{"compound": "tetragonal Hf2VPd9", "space_group": "No. 123", "method": "r2SCAN", "magnetic moment on the vanadium atom [μ_B]": 1.86}